Computed values

r2SCAN + spin-orbit coupling gives Cs2SnSb2 (space group No. 72) a valence-band spin splitting Δ_v of 0.00 meV, an α (VB spin splitting) of 0.00 eV Å, a spin splitting of the conduction band of 0.00 meV and a conduction-band spin-splitting coefficient α of 0.00 eV Å.
r2SCAN + spin-orbit coupling gives Na2ZnRhF7 (space group No. 74) a valence-band spin splitting Δ_v of 0.00 meV, an α (VB spin splitting) of 0.00 eV Å, a spin splitting of the conduction band of 0.00 meV and a conduction-band spin-splitting coefficient α of 0.00 eV Å.
r2SCAN + spin-orbit coupling gives MgBeTe2 (space group No. 115) a valence-band spin splitting Δ_v of 0.00 meV and a spin splitting of the conduction band of 0.00 meV.
r2SCAN + spin-orbit coupling predicts that Sb2P4O13 (space group No. 15) has a valence-band spin splitting Δ_v of 0.00 meV, an α (VB spin splitting) of 0.00 eV Å, a spin splitting of the conduction band of 0.00 meV and a conduction-band spin-splitting coefficient α of 0.00 eV Å.
r2SCAN + spin-orbit coupling predicts that C12H10N2S2 (space group No. 4) has a valence-band spin splitting Δ_v of 0.00 meV and a spin splitting of the conduction band of 0.00 meV.
r2SCAN + spin-orbit coupling predicts that LiAgHg2Br6 (space group No. 148) has a valence-band spin splitting Δ_v of 0.00 meV, an α (VB spin splitting) of 0.00 eV Å, a spin splitting of the conduction band of 0.00 meV and a conduction-band spin-splitting coefficient α of 0.00 eV Å.
r2SCAN + spin-orbit coupling predicts that Na2PbGeCl6 (space group No. 146) has a valence-band spin splitting Δ_v of 12 meV, an α (VB spin splitting) of 0.21 eV Å, a spin splitting of the conduction band of 140 meV and a conduction-band spin-splitting coefficient α of 0.80 eV Å.
r2SCAN + spin-orbit coupling predicts that NbVO5 (space group No. 129) has a valence-band spin splitting Δ_v of 0.00 meV, an α (VB spin splitting) of 0.00 eV Å, a spin splitting of the conduction band of 0.00 meV and a conduction-band spin-splitting coefficient α of 0.00 eV Å.
r2SCAN + spin-orbit coupling gives Cd2As3I (space group C2/c) a valence-band spin splitting Δ_v of 0.00 meV, an α (VB spin splitting) of 0.00 eV Å, a spin splitting of the conduction band of 0.00 meV and a conduction-band spin-splitting coefficient α of 0.00 eV Å.
r2SCAN + spin-orbit coupling gives C14H12N2O3 (space group No. 2) a valence-band spin splitting Δ_v of 0.00 meV, an α (VB spin splitting) of 0.00 eV Å, a spin splitting of the conduction band of 0.00 meV and a conduction-band spin-splitting coefficient α of 0.00 eV Å.
r2SCAN + spin-orbit coupling gives NaLiIn2I4 (space group P2/m) a valence-band spin splitting Δ_v of 0.00 meV, an α (VB spin splitting) of 0.00 eV Å, a spin splitting of the conduction band of 0.00 meV and a conduction-band spin-splitting coefficient α of 0.00 eV Å.
r2SCAN + spin-orbit coupling gives BaAs2P (space group No. 12) a valence-band spin splitting Δ_v of 0.00 meV, an α (VB spin splitting) of 0.00 eV Å, a spin splitting of the conduction band of 0.00 meV and a conduction-band spin-splitting coefficient α of 0.00 eV Å.
r2SCAN + spin-orbit coupling gives C12H8INO2 (space group Fdd2) a valence-band spin splitting Δ_v of 0.00 meV and a spin splitting of the conduction band of 1 meV.
r2SCAN + spin-orbit coupling predicts that Rb2SrCd2S4 (space group C2/m) has a valence-band spin splitting Δ_v of 0.00 meV, an α (VB spin splitting) of 0.00 eV Å, a spin splitting of the conduction band of 0.00 meV and a conduction-band spin-splitting coefficient α of 0.00 eV Å.
r2SCAN + spin-orbit coupling gives H2SeO3 (space group No. 19) a valence-band spin splitting Δ_v of 1 meV, a spin splitting of the conduction band of 17 meV and a conduction-band spin-splitting coefficient α of 0.19 eV Å.
r2SCAN + spin-orbit coupling predicts that BaZn(TeO3)Cl2 (space group No. 62) has a valence-band spin splitting Δ_v of 0.00 meV, an α (VB spin splitting) of 0.00 eV Å, a spin splitting of the conduction band of 0.00 meV and a conduction-band spin-splitting coefficient α of 0.00 eV Å.
r2SCAN + spin-orbit coupling gives Ba2SiP2 (space group No. 14) a valence-band spin splitting Δ_v of 0.00 meV, an α (VB spin splitting) of 0.00 eV Å, a spin splitting of the conduction band of 0.00 meV and a conduction-band spin-splitting coefficient α of 0.00 eV Å.
r2SCAN + spin-orbit coupling predicts that Y3Si3O10F (space group No. 14) has a valence-band spin splitting Δ_v of 0.00 meV, an α (VB spin splitting) of 0.00 eV Å, a spin splitting of the conduction band of 0.00 meV and a conduction-band spin-splitting coefficient α of 0.00 eV Å.
r2SCAN + spin-orbit coupling predicts that ZnSnGe2O6 (space group No. 15) has a valence-band spin splitting Δ_v of 0.00 meV, an α (VB spin splitting) of 0.00 eV Å, a spin splitting of the conduction band of 0.00 meV and a conduction-band spin-splitting coefficient α of 0.00 eV Å.
r2SCAN + spin-orbit coupling gives silicon disulfide (space group No. 5) a valence-band spin splitting Δ_v of 0.00 meV and a spin splitting of the conduction band of 7 meV.
r2SCAN + spin-orbit coupling predicts that C18H22N8O2S2 (space group No. 2) has a valence-band spin splitting Δ_v of 0.00 meV, an α (VB spin splitting) of 0.00 eV Å, a spin splitting of the conduction band of 0.00 meV and a conduction-band spin-splitting coefficient α of 0.00 eV Å.
r2SCAN + spin-orbit coupling predicts that KSc(C2O4)2·2H2O (space group No. 180) has a valence-band spin splitting Δ_v of 0.00 meV and a spin splitting of the conduction band of 0.00 meV.
r2SCAN + spin-orbit coupling predicts that Cs3LaBi2S6 (space group No. 12) has a valence-band spin splitting Δ_v of 0.00 meV, an α (VB spin splitting) of 0.00 eV Å, a spin splitting of the conduction band of 0.00 meV and a conduction-band spin-splitting coefficient α of 0.00 eV Å.
r2SCAN + spin-orbit coupling predicts that Cs2LiCuCl4 (space group No. 70) has a valence-band spin splitting Δ_v of 0.00 meV, an α (VB spin splitting) of 0.00 eV Å, a spin splitting of the conduction band of 0.00 meV and a conduction-band spin-splitting coefficient α of 0.00 eV Å.
r2SCAN + spin-orbit coupling predicts that C9H6O3W (space group No. 11) has a valence-band spin splitting Δ_v of 0.00 meV, an α (VB spin splitting) of 0.00 eV Å, a spin splitting of the conduction band of 0.00 meV and a conduction-band spin-splitting coefficient α of 0.00 eV Å.
r2SCAN + spin-orbit coupling predicts that cesium dithionate (space group No. 186) has a valence-band spin splitting Δ_v of 0.00 meV and a spin splitting of the conduction band of 0.00 meV.
r2SCAN + spin-orbit coupling predicts that BaAlBrCl4 (space group No. 12) has a valence-band spin splitting Δ_v of 0.00 meV, an α (VB spin splitting) of 0.00 eV Å, a spin splitting of the conduction band of 0.00 meV and a conduction-band spin-splitting coefficient α of 0.00 eV Å.
r2SCAN + spin-orbit coupling predicts that C2H10MoN2O10S2 (space group C2/c) has a valence-band spin splitting Δ_v of 0.00 meV, an α (VB spin splitting) of 0.00 eV Å, a spin splitting of the conduction band of 0.00 meV and a conduction-band spin-splitting coefficient α of 0.00 eV Å.
r2SCAN + spin-orbit coupling gives Rb4Th2(P2Se6)3 (space group No. 2) a valence-band spin splitting Δ_v of 0.00 meV, an α (VB spin splitting) of 0.00 eV Å, a spin splitting of the conduction band of 0.00 meV and a conduction-band spin-splitting coefficient α of 0.00 eV Å.
r2SCAN + spin-orbit coupling gives CaGe3Se4 (space group Pm) a valence-band spin splitting Δ_v of 11 meV, an α (VB spin splitting) of 0.36 eV Å and a spin splitting of the conduction band of 25 meV.
r2SCAN + spin-orbit coupling predicts that CdGa2Br2Cl2 (space group No. 12) has a valence-band spin splitting Δ_v of 0.00 meV, an α (VB spin splitting) of 0.00 eV Å, a spin splitting of the conduction band of 0.00 meV and a conduction-band spin-splitting coefficient α of 0.00 eV Å.
r2SCAN + spin-orbit coupling predicts that Tl3Ac2BiS6 (space group No. 12) has a valence-band spin splitting Δ_v of 0.00 meV, an α (VB spin splitting) of 0.00 eV Å, a spin splitting of the conduction band of 0.00 meV and a conduction-band spin-splitting coefficient α of 0.00 eV Å.